Hf5Co2In4 [Pbam] was studied in r2SCAN meta-GGA, where its density of states at the Fermi energy equals 0.21 per eV per atom.
Within r2SCAN meta-GGA, In₄Au₂EuCa [Amm2, orthorhombic] is found to have a volume per atom of 24 A^3/atom.